First-principles data

EAM (force field) gives AlTa8 (space group No. 139) a cell volume per atom of 18.1 Å³/atom.